Crystal  Space group  lab value  Method  Remark  E<sub>f</sub> [eV atom⁻¹]
Hf3Co2Ru2Si5  Pmm2  -  DFT-r2SCAN  -  -0.57
Al2Ga4SbPAs4  Cm  -  DFT-HSE06  -  -0.46
YTaN<sub>2</sub>O  #154  -  DFT-r2SCAN  -  -2.18
CaV<sub>2</sub>O<sub>6</sub>  #123  CaV2O6 (C2/m): formation enthalpy = -2335.5 kJ/mol (298 K)  DFT-HSE06  -  -2.48
Ti<sub>3</sub>Ru<sub>3</sub>Si<sub>2</sub>Ge  #174  -  DFT-HSE06  doubtful: it includes the strain energy of another functional's geometry  -0.94
NiCoSi<sub>4</sub>  #166  -  DFT-r2SCAN  -  -0.42
Mo<sub>3</sub>B<sub>2</sub>  #127  -  DFT (LDA)  doubtful: it includes the strain energy of another functional's geometry  -0.41
BaCa<sub>2</sub>Pb  #63  -  DFT-PBEsol  -  -0.42
C<sub>16</sub>H<sub>8</sub>Br<sub>2</sub>P<sub>2</sub>O<sub>2</sub>  #14  -  rVV10  doubtful: the cells may differ in a second way, such as a distortion that only some of them made, so their differences needn't come from the stated change  -0.11
TiBi<sub>2</sub>Sb  #36  -  SCAN  doubtful: it includes the strain energy of another functional's geometry  -0.10
ordered Pb<sub>2</sub>SnS<sub>1.5</sub>Se<sub>1.5</sub>  #8  -  DFT-HSE06  -  -0.51
CoMn<sub>2</sub>NbO<sub>6</sub>  #1  -  DFT-HSE06  -  -2.13